| formula | case | theory | remark | thermodynamic threshold energy at 0 K [eV] |
|---|---|---|---|---|
| gas-phase dissociative electron attachment e⁻ + WOF4(NHMe2) → WOF3(NHMe2) + F⁻ | - | r²SCAN-D4//ωB97X-D3(BJ) | not checked against measurements | 1.98 |
| gas-phase DEA reaction TiF2Cl2 + e⁻ → TiFCl2⁻ + F | - | B2GP-PLYP-D3(BJ)//ωB97X-D3(BJ) | not checked against measurements | 3.83 |
| the gas-phase dissociative ionization e⁻ + SiMe3(OH) → SiMe3 + OH⁺ + 2 e⁻ | - | B2GP-PLYP-D3(BJ)//ωB97X-D3(BJ) | not checked against measurements | 18.48 |
| reaction TeHI(g) + e⁻ → TeH⁺(g) + I⁻(g) + e⁻ | - | PBE0-D3(BJ)//ωB97X-D3(BJ) | not checked against measurements | 7.74 |
| gas-phase DEA reaction CrOF + e⁻ → CrO⁻ + F | - | r²SCAN-D4//ωB97X-D3(BJ) | not checked against measurements; a ground state's spin is unsure | 4.42 |
| the gas-phase dissociative ionization e⁻ + Ag(dmae) → Ag + dmae⁺ (rearranged) + 2 e⁻ | dmae: 2-dimethylaminoethoxo | ωB97M-V//ωB97X-D3(BJ) | not checked against measurements | 7.12 |
| gas-phase dissociative ionization e⁻ + Ru(EtCp)Me(CO) → Ru(EtCp)(CO)⁺ + CH3 + 2 e⁻ | - | r²SCAN-D4//ωB97X-D3(BJ) | not checked against measurements | 8.77 |
| gas-phase electron-impact dissociative ionization e + MgClI → MgI⁺ + Cl + 2e | - | B2GP-PLYP-D3(BJ)//ωB97X-D3(BJ) | not checked against measurements | 12.05 |
| the gas-phase dissociative electron attachment e⁻ + RuO2F → RuO2⁻ + F | - | r²SCAN-D4//ωB97X-D3(BJ) | not checked against measurements | 2.32 |
| H⁺ fragment ion production via e⁻ + AsH2(SH) → AsH(SH) + H⁺ + 2e⁻ in the gas phase | - | CCSD(T)//ωB97X-D3(BJ) | not checked against measurements | 16.48 |
| gas-phase dissociative electron attachment e⁻ + InMe(OH)2 → InMe(OH)⁻ + OH | - | ωB97M-V//ωB97X-D3(BJ) | not checked against measurements | 2.10 |
| gas-phase dissociative ionization e⁻ + InMe(OH2) → InMe⁺ + H2O + 2 e⁻ | - | CCSD(T)//ωB97X-D3(BJ) | not checked against measurements | 7.64 |